We ran PBEsol on rescaled r2SCAN geometries (VASP) on indium replacing silver at the intrinsic stacking fault on the (111) plane in Ag (space group Fm3̄m) (relative to the bulk site) (remark: not checked against measurements) and found that its segregation energy in a hexagonally stacked layer 1.2 Å from the fault centre is -0.040 eV and its site energy at 3.6 Å from the fault center (cubic stacking) is -0.016 eV.

When a B atom (bonded to 3 Cl, and to O of the surface) of intact adsorbed BCl3 on dried amorphous SiO2, with strained, exposed Si and 1.4 free OH per nm² (coverage 0.69 per nm²) is calculated with HSE06 ΔSCF on r2SCAN+rVV10 geometries (remark: not checked against measurements; one small patch, and a learned potential made the glass; the surface is metastable, as it has a lower form; at best metastable, as a reacted form is lower), the B 1s CLS relative to B coordinated to 3 Cl in an isolated BCl₃ molecule is -1.13 eV.

When an O atom (bonded to 2 In and 1 Ga; 3.99 Å from the defect) at an O vacancy (charge 0; the missing O was bonded to 3 In and 1 Zn; nearest metals Zn at 1.6 Å, In at 1.9 Å, In at 2.5 Å, In at 2.9 Å and In at 3.1 Å) in non-crystalline In–Ga–Zn oxide with [In]:[Ga]:[Zn] = 3:1:2 is calculated with HSE06 on r2SCAN geometries (remark: such values missed their lab check; a learned potential made the glass; it may ionize in a larger cell), the ¹⁷O QCC (C_Q) is 5.82 MHz.

When the entrance-channel complex of the gas-phase VOCl₃ + Al(CH₃)₃ → VO(CH₃)Cl₂ + Al(CH₃)₂Cl exchange reaction (singlet state) is calculated with ωB97M-V//ωB97X-D3(BJ) (remark: not checked against measurements), the ΔH(298 K) relative to separated reactants is -34.5 kJ/mol.

We ran r2SCAN on Sc substituting for Al at the Al₃Sc(111)/N-terminated WC-type TaN(0001) coincidence interface (interface supercell with 1:4 surface cells, twist 0°, TaN strain components -1.6% and -1.6%, 1 antisite atom per 0.87 nm²) (remark: this method missed its lab check; an idealized interface, with no sites tried inside the TaN; the conductor would break within itself first; the fracture surfaces are metastable) and found that its Rice–Wang ΔW_sep per antisite atom, antisite on the Al₃Sc fracture surface (negative = embrittling) is 1.05 eV and its areal change in work of separation, antisite atom on the Al₃Sc fracture surface is 0.19 J m-2.

When alpha-ThSi2-type LaSi2 (space group I41/amd) (r2SCAN structure) is calculated with r2SCAN + Boltzmann transport with a constant relaxation time (remark: this method missed its lab check on Hall coefficients for a constant mean free path), the ordinary low-field Hall coefficient R_H for B ∥ a at 295 K (negative for electrons) is -2.57 ×10⁻¹⁰ m³/C, the weak-field ordinary Hall constant at 295 K for a c-axis field (positive if hole-like) is 1.03 ×10⁻¹⁰ m³/C and the ordinary Hall coefficient R_0 in the weak-field limit at 295 K, averaged over directions (negative for electron-like carriers) is -1.37 ×10⁻¹⁰ m³/C.

We ran r2SCAN on PBEsol geometries on randomly distributed O_N substitutional defects in ZrN (space group Fm3̄m) (concentration 12% on the nitrogen sublattice, 5.8 per 100 sites overall) and found that its DOS at E_F is 0.31 states/(eV atom).

When copper at the zirconium position in monoclinic ZrO₂ (space group P2₁/c) (charge +2, spin 3/2, about C1 symmetry, nucleus: O with 3 Zr at 2.08 to 2.18 Å and 1 O at 2.28 Å, 4.97 Å from the atom with the most spin) is calculated with HSE06 (remark: a lower, rearranged state exists; the ground state is unsure), the ¹⁷O Fermi contact term is -16.2 MHz, the oxygen-17 anisotropic hyperfine constant b, defined by A∥ = a + 2b is -13.9 MHz, the ¹⁷O quadrupole coupling constant is -3.51 MHz, the asymmetry of the EFG tensor is 0.27, the local spin population from Voronoi analysis is 0.250 electrons and the l = 0 projected spin population in the atom's PAW sphere is 0.008 electrons.

When Sb-doped SiGe (F-43m, 3.7×10²⁰ cm⁻³, 1.56% of Si sites substituted) (chemically ordered alloy, periodic neutral impurities, r2SCAN lattice of the undoped host, spin-orbit coupling neglected) is calculated with r2SCAN (remark: the same calculation in HSE06 missed its lab check), the theoretical carrier-induced bandgap shift at matched electron density (undoped host, uniform neutralising background) is -0.004 eV, the m*_e,opt of the undoped host at matched carrier density with jellium compensation is 0.333 m_0 and the unscreened Drude plasma energy with the dopants replaced by jellium at the same free-electron density is 1.23 eV.

When cyclo[CH(SiCl2)CHCHCHCH] adsorbed on Ru/Si-terminated CsCl-type RuSi(110) is calculated with rev-vdW-DF2 (remark: this method missed its lab check), the formation energy relative to HCl(g), SiH₄(g), CH₄(g) and H₂(g) is 1.99 eV.

When a short-circuited Al(111)/wurtzite Al₀.₆₇Sc₀.₃₃N(0001)/Al(111) capacitor (10 cation planes thick, ordered alloy with zigzag chains of the rarer cation, fcc Al strained to fit the film, abrupt single-domain model, at the interface that the polarization points toward) is calculated with r2SCAN+rVV10 (remark: not checked against measurements; an electrode reconstructed), the interplanar distance from the film's interfacial cation layer to the nearest electrode plane is 2.69 angstrom, the buckling Δz of the first electrode plane is 0.08 angstrom, the areal charge density σ of the nearer electrode half from Bader analysis is -2.95 e/nm², the avg. Bader charge, outermost film N is -2.24 e and the largest outward offset of the film's N from its terminal cation layer is -0.52 angstrom.

When Ga-doped antipolar orthorhombic Pbca ZrO₂ with 6.25% Ga on the cation sites and 1.56% charge-compensating O vacancies on the O sites (fully relaxed, single Zr₃₀Ga₂O₆₃ SQS) is calculated with PBEsol (remark: not checked against measurements), the short lattice constant of the pseudocubic cell is 5.014 angstrom, the second-longest pseudocubic lattice parameter is 5.072 angstrom and the long-axis lattice parameter of the pseudocubic cell is 5.228 angstrom.